[RPBE//r²SCAN+rVV10] MgCl2(10-14), reaction Mg* + TMEDA(g) → Mg(TMEDA)* (TMEDA = tetramethylethylenediamine) at a top Mg atom (originally bonded to 5 Cl), 1.56 nm² cell (remark: not checked against measurements): reaction energy of the ligand's uptake = -0.21 eV
[rev-vdW-DF2//r²SCAN+rVV10] fluorinated α-Al2O3(0001), with 10.2 F per nm², reaction Al* + F* + Zn(C2H5)2(g) → Al(C2H5)* + ZnF(C2H5)(g) at a top Al atom (originally bonded to 3 F and 3 O), in a rebuilt form of the surface, 1.37 nm² cell (remark: not checked against measurements; a state may be metastable; the starting site has a lower form; the surface has many rebuilt forms, and lower ones may exist): reaction energy of the ligand's uptake = 0.49 eV
[ωB97M-V//r²SCAN+rVV10] m-HfO2(-111) fluorinated to 18.3 F per nm², reaction Hf* + NH3(g) → Hf(NH3)* at a top Hf atom (originally bonded to already come out onto the surface, 6.3 Å from its site, and has 6 F), in a rebuilt form of the surface, 1.31 nm² cell (remark: not checked against measurements; the surface has many rebuilt forms, and lower ones may exist; the surface is metastable, as it has a lower form): reaction energy of the ligand's uptake = -1.59 eV
[r²SCAN+rVV10] InF3(01-12), reaction InH2* + F* + SiH4(g) → InH3* + SiH3F(g) at a top In atom (originally bonded to 6 F), 1.17 nm² cell (remark: not checked against measurements; a state may be metastable): reaction energy of the ligand's uptake = 0.02 eV
[ωB97M-V//r²SCAN+rVV10] LaF3(0001), reaction La(CH3COO)* + F* + CH3COOH(g) → La(CH3COO)2* + HF(g) at a top La atom (originally bonded to 9 F), 1.33 nm² cell (remark: not checked against measurements): reaction energy of the ligand's uptake = -0.29 eV
[RPBE//r²SCAN+rVV10] SnF4(001), reaction Sn(hfac)* + F* + Hhfac(g) → Sn(hfac)2* + HF(g) at a top Sn atom (originally bonded to 6 F), 1.65 nm² cell (remark: not checked against measurements): reaction energy of the ligand's uptake = 0.53 eV
[RPBE//r²SCAN+rVV10] bare anatase TiO2(101), reaction Ti(acac)3* + Hacac(g) → Ti(acac)4* + H* (on O) at a top Ti atom (originally bonded to 5 O), 1.55 nm² cell (remark: not checked against measurements; a state may be metastable; crowded by its periodic images): reaction energy of the ligand's uptake = 1.19 eV
[rev-vdW-DF2//r²SCAN+rVV10] α-AlF3(01-12) with one added AlF3 unit, reaction AlH* + F* + H2(g) → AlH2* + HF(g) at the added Al atom (originally bonded to 5 F), 1.92 nm² cell (remark: not checked against measurements; a state may be metastable): reaction energy of the ligand's uptake = 2.13 eV
[rev-vdW-DF2//r²SCAN+rVV10] bare β-Ga2O3(010), reaction Ga(Me2amd)* + H(Me2amd)(g) → Ga(Me2amd)2* + H* (on O) (Me2amd = N,N'-dimethylacetamidinate) at a top Ga atom (originally bonded to 3 O), 1.37 nm² cell (remark: not checked against measurements; a state may be metastable; the surface is metastable, as it has a lower form): reaction energy of the ligand's uptake = -2.27 eV
[r²SCAN+rVV10] HfF4(100) + 1 HfF4 unit, reaction HfCl2* + F* + SiCl4(g) → HfCl3* + SiFCl3(g) at the added Hf atom (originally bonded to 6 F), 1.52 nm² cell (remark: not checked against measurements): reaction energy of the ligand's uptake = -0.24 eV
[r²SCAN+rVV10] YF3(010), reaction Y(hfac)2* + F* + Hhfac(g) → Y(hfac)3* + HF(g) at a top Y atom (originally bonded to 8 F), 1.66 nm² cell (remark: not checked against measurements; a state may be metastable; crowded by its periodic images): reaction energy of the ligand's uptake = 1.39 eV
[RPBE//r²SCAN+rVV10] m-ZrO2(-111) fluorinated to 18.0 F per nm², reaction ZrI* + F* + HI(g) → ZrI2* + HF(g) at a top Zr atom (originally bonded to already come out onto the surface, 6.4 Å from its site, and has 6 F), in a rebuilt form of the surface, 1.33 nm² cell (remark: not checked against measurements; a state may be metastable; the surface has many rebuilt forms, and lower ones may exist; the surface is metastable, as it has a lower form): reaction energy of the ligand's uptake = 0.48 eV
[ωB97M-V//r²SCAN+rVV10] (100) surface of β-ZrF4, reaction Zr* + NH3(g) → Zr(NH3)* at a top Zr atom (originally bonded to 6 F), 1.54 nm² cell (remark: not checked against measurements): reaction energy of the ligand's uptake = -1.59 eV
[HSE06-D3(BJ)//r²SCAN+rVV10] fluorinated bixbyite In2O3(111) with 3.4 F/nm², reaction InCl2* + F* + SiCl4(g) → InCl3* + SiFCl3(g) at a top In atom (originally bonded to 3 O and 3 F), 1.78 nm² cell (remark: not checked against measurements; a state may be metastable): reaction energy of the ligand's uptake = -0.92 eV
[RPBE//r²SCAN+rVV10] ZnF2(110), reaction ZnCl* + F* + HCl(g) → ZnCl2* + HF(g) at a top Zn atom (originally bonded to 5 F), 1.65 nm² cell (remark: not checked against measurements; a state may be metastable): reaction energy of the ligand's uptake = 0.03 eV
[rev-vdW-DF2//r²SCAN+rVV10] HfF4(100), reaction Hf* + CH3CN(g) → Hf(CH3CN)* at a top Hf atom (originally bonded to 6 F), 1.52 nm² cell (remark: not checked against measurements): reaction energy of the ligand's uptake = -1.49 eV